Computed values

(101)-oriented alpha-cristobalite SiO<sub>2</sub> with 4.9 Q3 Si-OH surface sites per nm², band of the Si-O stretch of OH bonded to Si (mixed with the motion of the slab's own bonds; the higher in wavenumber of 2 such; one mode per cell) at the reacting site before the step O-HfCl3* + H2O → O-HfCl2(OH)* + HCl (earlier: HfCl4 binds at O-H and loses Cl as HCl), in-plane cell area of 1.6 nm²
functional: PBEsol
remark: not checked against measurements
IR intensity per cell with the field normal to the surface: 1.5 km/mol